Calculated properties

At the DFT-PBEsol level, C4NTi3Zr2 [Immm, #71] shows a mean atomic volume of 10.9 Å³/atom.